DFT results

| crystal | space group | system | method | remark | result |
|---|---|---|---|---|---|
| SrCu2Al2 | I4/mmm | - | r2SCAN | - | net magnetic moment μ 0.00 μB per atom |
| O$_{12}$ReSm$_6$ | R$\bar{3}$ | - | HSE06 | 4f levels left out | computed direct gap E$_g$^dir 1.65 eV |
| Z-phase CrNNb | - | - | PBEsol | - | computed electronic band gap 0.00 eV |
| N$_8$Sc$_6$W | Fm$\bar{3}$m | - | r2SCAN | - | modulus of rigidity (G) 150 GPa; elastic modulus 359 GPa |
| O$_7$PbPdPr$_2$ | Imma | neutral vacancy on the O sublattice, O-rich | r2SCAN | - | energy of formation 1.84 eV |
| Sn$_3$Te | P4/mmm | - | r2SCAN+rVV10 | - | V/N 29.5 Å³ per atom |
| Cl$_6$Li$_3$Lu | C2 | - | r2SCAN | - | formation energy per atom -2.27 eV per atom |
| B$_4$HfV | Immm | - | r2SCAN | - | largest atomic magnetic moment 0.70 Bohr magnetons; saturation magnetic polarisation J$_s$ 0.15 T; magnitude of the spin polarization at the Fermi level 22 %; magnetic energy difference ΔE = E$_{other}$ − E$_{FM}$ (lowest-energy other order) 16 meV per magnetic atom |
| Ac$_3$CsS$_2$Sb$_2$ | R$\bar{3}$m | - | r2SCAN+rVV10 | - | incompressibility 42 GPa |
| RbDy2CuS4 | Cmcm | - | HSE06 | 4f levels left out | computed direct gap E$_g$^dir 2.07 eV; computed fundamental gap including spin–orbit effects 1.89 eV |
| B$_2$BiTa$_2$ | Pmmn | - | r2SCAN | - | incompressibility 74 GPa |
| F$_4$Sn | I4/mmm | - | TASK | - | computed TASK band gap indirectness (E$_{dir}$ − E$_g$) 0.21 eV |
| NaBaGeTaO6 | F-43m | (110) surface | r2SCAN | - | surface energy σ 1.11 J/m^2 |
| chalcopyrite MgSnAs2 | I-42d | - | HSE06+D3 | - | net magnetic moment μ 0.00 μB per atom |
| D024 Ni$_3$Ti | - | (10$\bar{1}$0) face, without spin polarization | r2SCAN+rVV10 | - | surface energy σ 2.98 J/m^2 |
| Sm4RhSn4 | C2/m | - | r2SCAN | - | formation energy per atom -0.89 eV per atom |